Computed values

| formula | symmetry | theory | result |
|---|---|---|---|
| intermetallic TiNiCu | #107 | r2SCAN meta-GGA | Ti–Ni nearest-neighbor distance 2.52 Å; Ti–Cu nearest-neighbor distance 2.55 Å |
| Pd3RhTe6 (palladium rhodium telluride) | #146 | r2SCAN meta-GGA | Rh–Te nearest-neighbor distance 2.65 Å; Pd–Te nearest-neighbor distance 2.71 Å |
| intermetallic CaNi2Al2 | #129 | r2SCAN meta-GGA | Ni–Al nearest-neighbor distance 2.37 Å; Ca–Ni nearest-neighbor distance 3.11 Å |
| YAgO (yttrium silver oxide) | #64 | r2SCAN meta-GGA | Y–O nearest-neighbor distance 2.23 Å; distance between nearest silver atoms 2.76 Å |
| LiPbVO4 (lithium lead vanadium oxide) | #11 | r²SCAN+rVV10 | V–O nearest-neighbor distance 1.65 Å; Li–O nearest-neighbor distance 1.90 Å; Pb–O nearest-neighbor distance 2.31 Å |
| intermetallic ZrCoZn2 | #59 | r2SCAN meta-GGA | distance between nearest zinc atoms 2.49 Å; Co–Zn nearest-neighbor distance 2.56 Å; Zr–Co nearest-neighbor distance 2.69 Å |
| Ca2Rh3PtAs4 (calcium rhodium platinum arsenide) | #115 | r2SCAN meta-GGA | Rh–As nearest-neighbor distance 2.41 Å; Pt–As nearest-neighbor distance 2.55 Å; Ca–As nearest-neighbor distance 3.23 Å |
| CePu4O10 (cerium plutonium oxide) | #139 | r2SCAN meta-GGA | Pu–O nearest-neighbor distance 2.33 Å; Ce–O nearest-neighbor distance 2.35 Å |
| Y3Nb3Ru10B4 (yttrium niobium ruthenium boride) | #38 | r2SCAN meta-GGA | Ru–B nearest-neighbor distance 2.23 Å; Nb–Ru nearest-neighbor distance 2.67 Å; Y–B nearest-neighbor distance 2.76 Å |
| Ti4RhPd | Cmmm | r2SCAN meta-GGA | Ti–Pd nearest-neighbor distance 2.70 Å; Ti–Rh nearest-neighbor distance 2.70 Å |
| LaAg2PuO2Te2 | #99 | r2SCAN meta-GGA | Pu–O nearest-neighbor distance 2.37 Å; La–O nearest-neighbor distance 2.41 Å; Ag–Te nearest-neighbor distance 2.90 Å |
| Rb2ScPu3O12 (rubidium scandium plutonium oxide) | #12 | r²SCAN+U | Pu–O nearest-neighbor distance 1.87 Å; Sc–O nearest-neighbor distance 2.07 Å; Rb–O nearest-neighbor distance 3.22 Å |